Calculations on PtScY (space group P-62m, no. 189) with PET-OMAD-S (machine-learned potential) (remark: without LO-TO splitting) yield a top zone-centre optical mode of 264 cm⁻¹.
Calculations on InPdSr (space group P-62m, no. 189) with DFT (PBEsol) (remark: without LO-TO splitting) yield a top zone-centre optical mode of 146 cm⁻¹.
With MACE-MPA-0 (machine-learned potential), we obtain for FeNi4Al (space group C2/m) (remark: without LO-TO splitting) a top zone-centre optical mode of 312 cm⁻¹.
Calculations on NiLa5Te2 (space group Pbam, no. 55) with DFT (PBEsol) (remark: without LO-TO splitting) yield a top zone-centre optical mode of 142 cm⁻¹.
With PET-MAD-S 1.6+D3(BJ) (machine-learned potential), we obtain for SrAuBiSe3 (space group P21/m) (remark: without LO-TO splitting) a top zone-centre optical mode of 183 cm⁻¹.
With DFT (PBEsol), we obtain for Cu3InSe4 (space group I-42m) (remark: without LO-TO splitting) a top zone-centre optical mode of 230 cm⁻¹.
With DFT (PBEsol), we obtain for PtSnS2Te2 (space group Imm2, no. 44) (remark: without LO-TO splitting) a top zone-centre optical mode of 287 cm⁻¹.
With PET-OMat-S (machine-learned potential), we obtain for In2Au2Ca (space group I4/mmm, no. 139) (remark: without LO-TO splitting) a top zone-centre optical mode of 146 cm⁻¹.
With MEAM (force field), we obtain for Pd5Cu4 (space group I4/mmm) (remark: without LO-TO splitting) a top zone-centre optical mode of 211 cm⁻¹.
With DFT (PBEsol), we obtain for Pb3Sn2Se4Te (space group R3m) (remark: without LO-TO splitting) a top zone-centre optical mode of 150 cm⁻¹.
Calculations on Ir5V (space group Cmmm, no. 65) with DFT (PBEsol) (remark: without LO-TO splitting) yield a top zone-centre optical mode of 251 cm⁻¹.
With DFT (PBEsol), we obtain for SnRhZrLi (space group F-43m, no. 216) (remark: without LO-TO splitting) a top zone-centre optical mode of 392 cm⁻¹.